Calculated properties

compound, space group, case, theory, "p-type Seebeck coefficient S (CRTA, p = 10²⁰ cm⁻³, T = 600 K) [μV K⁻¹]", p-type conductivity mass at 600 K and a doping level of 10²⁰ cm⁻³ [m0], complexity factor Nv*K* at a hole doping level of 10²⁰ cm⁻³ and T = 600 K, "(S²σ)_max for hole doping (CRTA, τ = 10 fs, T = 600 K) [μW/(cm K²)]", maximum p-type power factor along the best axis at 600 K (τ = 10 fs) [μW/(cm K²)], "thermoelectric power factor (PF) anisotropy ratio, best/worst axis, with hole doping optimised for the best axis (T = 600 K)"
Y2GeCl2, "R-3m, No. 166", "temperature: 600, bands: hse06, doping: 20", "Boltzmann transport at a constant relaxation time (r2SCAN's bands fitted to HSE06's, with spin-orbit coupling)", 252, 1.18, 1.6, 23.0, 34.6, 673.1
lead monotelluride, "P6_3/mmc, No. 194", "temperature: 600, bands: hse06, doping: 20", "Boltzmann transport at a constant relaxation time (r2SCAN's bands fitted to HSE06's, with spin-orbit coupling)", 171, 0.30, 4.3, 45.5, 93.4, 3.9
Li4CaAs2, "P6_3/mmc, No. 194", "temperature: 600, bands: hse06, doping: 20", "Boltzmann transport at a constant relaxation time (r2SCAN's bands fitted to HSE06's, with spin-orbit coupling)", 168, 0.81, 0.9, 15.7, 18.7, 1.7
K3Au3Sb2, R-3m, "temperature: 600, bands: hse06, doping: 20", "Boltzmann transport at a constant relaxation time (r2SCAN's bands fitted to HSE06's, with spin-orbit coupling)", 231, 0.68, 2.8, 44.0, 79.4, 2.8
K2NaCu3As2, "R-3m, No. 166", "temperature: 600, bands: hse06, doping: 20", "Boltzmann transport at a constant relaxation time (r2SCAN's bands fitted to HSE06's, with spin-orbit coupling)", 394, 1.75, 4.8, 60.2, 95.2, 2.2